DFT results

[PBEsol] Cr3Si-type V3Co, at the lattice parameters of V3Ir: density of states within about 0.2 eV of the Fermi energy = 0.844 states/eV per atom, maximum site-projected spin moment = 0.000 Bohr magnetons
[PBE] Ti2AgAl in P3m1 (remark: doubtful): density of states within about 0.2 eV of the Fermi energy = 0.557 states/eV per atom
[PBE] GaIn2 in Fm-3m: density of states within about 0.2 eV of the Fermi energy = 0.553 states/eV per atom
[optB86b-vdW] B20 PtAl in P2_13: density of states within about 0.2 eV of the Fermi energy = 0.176 states/eV per atom